Formula, Space group, Theory, r2SCAN superconducting critical temperature from the anisotropic Eliashberg equations [K]
Pd8Pb, "I4/mmm, #139", anisotropic Eliashberg theory in r2SCAN, 0.0